In3AlCa2O8 (Pm) / HSE06 / formation energy: -2.22 eV atom⁻¹
Hf4CoSi (I422) / GAM / formation energy: -0.53 eV atom⁻¹
SnPdSe4 (C2/m) / rVV10 / formation energy: -0.29 eV atom⁻¹
InYCO (P63mc) / PBEsol / formation energy: -1.17 eV atom⁻¹
MgLaAsO (P4/nmm) / PBEsol / formation energy: -2.05 eV atom⁻¹
V2TaIr (P42/mmc) / PBEsol / formation energy: -0.41 eV atom⁻¹
silver metaborate (Cc) / MACE-MPA-0 (machine-learned potential) (remark: doubtful: it relaxed to a cell whose proportions differ from the given one's by over 8%) / formation energy: -1.67 eV atom⁻¹
TaZrHf2N4 (P3m1) / HSE06 (remark: doubtful: it includes the strain energy of another functional's geometry) / formation energy: -1.60 eV atom⁻¹
NbZrN (P4/nmm) / vdW-DF3-opt2 / formation energy: -0.95 eV atom⁻¹
lithium orthotantalate (C2/m) / PBEsol / formation energy: -2.50 eV atom⁻¹
Pt2W (I4/mmm) / PBEsol / formation energy: -0.22 eV atom⁻¹
ZnMg3S4 (P-43m) / PET-OMat-S+D3(BJ) (machine-learned potential) / formation energy: -1.34 eV atom⁻¹
CdNaKTe2 (I-4m2) / HSE06 (remark: doubtful: it includes the strain energy of another functional's geometry) / formation energy: -0.90 eV atom⁻¹
Zr2Ta3Sc (P-62m) / PET-OMat-S (machine-learned potential) / formation energy: 0.21 eV atom⁻¹
ZrScP2 (I41/amd) / PBEsol / formation energy: -1.53 eV atom⁻¹
Zr6AgP2 (P-62m) / PET-OMat-S (machine-learned potential) / formation energy: -0.62 eV atom⁻¹
La2Zn3 (P-3m1) / HSE06 (remark: doubtful: it includes the strain energy of another functional's geometry) / formation energy: -0.19 eV atom⁻¹
SnZr2 (Cmmm) / r2SCAN / formation energy: -0.50 eV atom⁻¹
Al6AgTi (P4/mmm) / LDA (remark: doubtful: it includes the strain energy of another functional's geometry) / formation energy: -0.15 eV atom⁻¹
AgPtTi4 (P4/mmm) / r2SCAN+SOC / formation energy: -0.39 eV atom⁻¹
MoNbTiSi6 (P2) / r2SCAN+SOC / formation energy: -0.51 eV atom⁻¹
WV4Zr (F-43m) / MACE-MPA-0 (machine-learned potential) / formation energy: -0.01 eV atom⁻¹
Cs2SeS2 (Cmc21) / vdW-DF-cx / formation energy: -0.97 eV atom⁻¹
Ti4CN3 (Cmmm) / TPSS (remark: doubtful: it includes the strain energy of another functional's geometry) / formation energy: -1.65 eV atom⁻¹
CuPt2NiCo2 (I4/mmm) / HSE06 / formation energy: -0.34 eV atom⁻¹
InScSb2Se6 (R3m) / LAK (remark: doubtful: it includes the strain energy of another functional's geometry) / formation energy: -0.67 eV atom⁻¹
MoTa2W3 (P-3m1) / HSE06 (remark: doubtful: it includes the strain energy of another functional's geometry) / formation energy: -0.12 eV atom⁻¹
TiHfPb2O6 (R3) / PBEsol / formation energy: -2.43 eV atom⁻¹
WMoSe4 (P-6m2) / SCAN (remark: doubtful: it includes the strain energy of another functional's geometry) / formation energy: -0.60 eV atom⁻¹
zirconium germanate (Cmmm) / r2SCAN / formation energy: -2.71 eV atom⁻¹
Mo5Ti3 (C2) / PET-OMAD-S (machine-learned potential) / formation energy: -0.15 eV atom⁻¹
BaGeAs2O8 (C2/m) / PBEsol / formation energy: -1.80 eV atom⁻¹